Computed values

Within r²SCAN, Al6As4BGaN4 (space group P1) is found to have a volumetric mass density of 4.195 g cm⁻³, an average distance from each atom to its closest neighbor of 1.961 angstrom, a lattice constant a of 6.597 angstrom, a lattice parameter b of 6.629 angstrom, a unit cell dimension c of 6.959 angstrom and a ⟨dNN⟩ for Ga of 1.988 angstrom.